First-principles data

crystal; system; method; remark; transition-state energy referenced to the vapour-phase reactant [eV]
reaction HCOOH* → HCO* + OH* on Ru(0001) precovered with 1.9 (EtCp) per nm²; simulation cell of 1.59 nm² in the surface plane; rev-vdW-DF2; "this method missed its lab check on clean surfaces' barriers; any barrier to entering the layer is left out"; -0.51